With r²SCAN, we obtain for BaGaN (space group Cm) a Ba 5d PDOS at E_F (states/eV/Ba atom) of 0.38, a Ga 4s PDOS at E_F (states/eV/Ga atom) of 0.007, a Ga 4p PDOS at E_F (states/eV/Ga atom) of 0.42 and a N 2p PDOS at E_F (states/eV/N atom) of 0.16. Calculations on intermetallic V3Rh3Pt2 (space group Pmmm, No. 47) with r²SCAN yield a V 3d PDOS at E_F (states/eV/V atom) of 1.21, a Rh 4d PDOS at E_F (states/eV/Rh atom) of 0.50 and a Pt 5d PDOS at E_F (states/eV/Pt atom) of 0.28. Calculations on SrMnIn4 (space group Cmcm) with r²SCAN yield a Sr 4d PDOS at E_F (states/eV/Sr atom) of 0.32, a Mn 3d PDOS at E_F (states/eV/Mn atom) of 0.58, an In 5s PDOS at E_F (states/eV/In atom) of 0.070 and an In 5p PDOS at E_F (states/eV/In atom) of 0.28. With r²SCAN, we obtain for intermetallic La8IrGa3 (space group P63mc, No. 186) a La 5d PDOS at E_F (states/eV/La atom) of 0.53, a La 4f PDOS at E_F (states/eV/La atom) of 0.068, an Ir 5d PDOS at E_F (states/eV/Ir atom) of 0.14, a Ga 4s PDOS at E_F (states/eV/Ga atom) of 0.010 and a Ga 4p PDOS at E_F (states/eV/Ga atom) of 0.28. Calculations on Ba2RhPtGa6 (space group R-3m) with r²SCAN yield a Ba 5d PDOS at E_F (states/eV/Ba atom) of 0.26, a Rh 4d PDOS at E_F (states/eV/Rh atom) of 0.53, a Pt 5d PDOS at E_F (states/eV/Pt atom) of 0.18, a Ga 4s PDOS at E_F (states/eV/Ga atom) of 0.029 and a Ga 4p PDOS at E_F (states/eV/Ga atom) of 0.34. With r²SCAN, we obtain for intermetallic BaAu4In2 (space group I4/mmm, No. 139) a Ba 5d PDOS at E_F (states/eV/Ba atom) of 0.42, an Au 5d PDOS at E_F (states/eV/Au atom) of 0.064, an In 5s PDOS at E_F (states/eV/In atom) of 0.065 and an In 5p PDOS at E_F (states/eV/In atom) of 0.39. Calculations on calcium zirconium antimonide (CaZrSb2) (space group R3m, No. 160) with r2SCAN+rVV10 yield a Ca 3d PDOS at E_F (states/eV/Ca atom) of 0.15, a Zr 4d PDOS at E_F (states/eV/Zr atom) of 0.49, a Sb 5s PDOS at E_F (states/eV/Sb atom) of 0.003 and a Sb 5p PDOS at E_F (states/eV/Sb atom) of 0.17. With r²SCAN, we obtain for TiTa3B8 (space group P6/mmm) a Ti 3d PDOS at E_F (states/eV/Ti atom) of 0.61, a Ta 5d PDOS at E_F (states/eV/Ta atom) of 0.54 and a B 2p PDOS at E_F (states/eV/B atom) of 0.091.